crystal; functional; remark; common logarithm of the doping limit per cubic centimetre
Ga-doped Ge (10^19.75 cm⁻³) grown at 900 °C; r²SCAN; in holes, at the solubility limit; 20.94